Compound & Symmetry & Case & Functional & Result \\
\hline
GaNiSc$_2$ & - & (110)-oriented slab, approximately 9 Å thick, indexed in the unit cell of the ordered structure & v2-sregTM & workfunction 3.82 eV \\
ordered AlP$_{0.6}$As$_{0.4}$ & C2, No. 5 & - & PET-MAD-S 1.6 (machine-learned potential) & bulk elastic modulus 74 GPa \\
Sr2CaAg6 & P6/mmm & (10-10) surface, 14.1 Å film & DFT (r2SCAN) & density of states within about 0.2 eV of the Fermi energy 0.331 states/eV per atom \\
Ba6PtS5 & C2/m & - & HSE12s+SOC & calculated direct gap E$_g$,dir 3.147 eV \\